DFT results

cubic V<sub>4</sub>GaSe<sub>8</sub>(001) surface, thickness t = 15.1 Å / r2SCAN / mean nearest-neighbour (NN) spacing: 2.414 Å / film thickness (nucleus to nucleus): 13.12 Å / separation of the closest pair of atoms: 2.329 Å